NaAlSi (space group P4/nmm), Mg replacing Na (Mg_Na), 6.25% Mg by r²SCAN → cell length a 4.122 Å, unit-cell edge length c 7.192 Å, mean dopant–neighbour distance over the 13 closest atoms 3.268 Å, ΔV_atom/V_atom -0.943 %
TiTaSi4 (space group P21/m), neutral Ti vacancy, 24-atom cell, from the pure elements by GGA-PBEsol (remark: doubtful: it includes the strain energy of another functional's geometry) → defect formation energy 2.13 eV
TiPdGe (space group P-62m), (10-10) surface, 9.5 Å film by GGA-PBE → vacuum work function 4.25 eV
(110)-oriented half-Heusler ZrPtSn surface, 6.8 Å film by r2SCAN+D3(BJ) (remark: doubtful: it includes the strain energy of another functional's geometry) → surface energy σ 2.19 J m-2